First-principles data

We ran r2SCAN on Be on Sn's site in rutile SnO2 [P42/mnm] (charge -2, Be relaxed off the site) and found that its closest Be···O contact distance among O atoms adjacent to Be or to its site before relaxation is 1.61 Å, its longitudinal spring constant between beryllium and its nearest oxygen atom among the neighbors of its relaxed and initial positions is 6.7 eV/Å², its d(Be–O) for the 2nd–3rd closest O neighboring Be or its starting site is 1.65 Å, its Be–O bond-stretching force constant k (2nd–3rd closest O among the neighbours of Be and of its original site) is 4.8 eV/Å², its distance r(Be–O) to the 4th–5th closest O (counting the neighbours of Be and those of its starting position) is 2.59 Å and its longitudinal spring constant between beryllium and its 4th through 5th nearest oxygen atoms among the neighbors of its relaxed and initial positions is -1.8 eV/Å².